DFT results

| Formula | Case | Theory | Remark | Result |
|---|---|---|---|---|
| Ru(Me-amd)2(CO)2 adsorbed on Ru(0001) precovered with 5.7 NH per nm² | 1.59 nm² cell, Me-amd: N,N'-dimethylacetamidinate | optB88-vdW//rev-vdW-DF2 | the same calculation in rev-vdW-DF2 missed its lab check on clean surfaces | binding energy to the surface (negative if bound) -3.28 eV; change in adsorbate binding energy from the clean surface (positive = weakened, negative = strengthened) 1.33 eV |
| CO on Si-terminated Mo3Si(110) with 17.0 O atoms per nm² preadsorbed | 1.35 nm² surface supercell | rev-vdW-DF2 | this method missed its lab check on clean surfaces; the surface itself rearranges; the layer rearranges into a lower form than its reference; the search may have missed a lower arrangement of the layer; may include a further rebuilding of the surface | binding energy to the surface (negative if bound) -0.78 eV; change in adsorbate binding energy from the clean surface (positive = weakened, negative = strengthened) 0.91 eV |
| SiMe3F adsorbed on bare monoclinic HfO2(-111) | intact molecule, surface coverage 0.76 nm^-2 | HSE06-D3//r2SCAN+rVV10 | not checked against measurements; at best metastable, as a reacted form is lower in r2SCAN+rVV10 | ΔE_ads (negative means binding) -1.16 eV |
| SiH2I2 adsorption complex on clean Ni(111) | intact molecule, surface coverage 1.20 nm^-2 | vdW-DF2 | the same calculation in r2SCAN+rVV10 missed its lab check; at best metastable, as a reacted form is lower in r2SCAN+rVV10 | ΔE_ads (negative means binding) -0.55 eV |
| ZnEt2 adsorbed on bare rutile GeO2(110) | intact molecule, surface coverage 0.93 nm^-2 | RPBE-D3//r2SCAN+rVV10 | not checked against measurements; depends on the slab's thickness; at best metastable, as a reacted form is lower in r2SCAN+rVV10 | ΔE_ads (negative means binding) -0.91 eV |
| acetylacetone (enol) adsorbed on bare α-Al2O3(1-102) | intact molecule, surface coverage 0.82 nm^-2 | r2SCAN+rVV10 | at best metastable, as a reacted form is lower in r2SCAN+rVV10 | ΔE_ads (negative means binding) -2.14 eV |
| SiI3CH3 on Si-terminated Mo5Si3(110) | - | RPBE//rev-vdW-DF2 | the same calculation in rev-vdW-DF2 missed its lab check | binding energy to the surface (negative if bound) 0.30 eV; formation energy referenced to gas-phase CH4, SiH4, HI and H2 -1.29 eV |
| cyclic adsorbate cyclo[CH2CH2CH2CH2CHCH] on an Ir(100) slab | - | RPBE//rev-vdW-DF2 | the same calculation in rev-vdW-DF2 missed its lab check | binding energy to the surface (negative if bound) -0.33 eV; formation energy relative to CH4(g) and H2(g) 5.69 eV |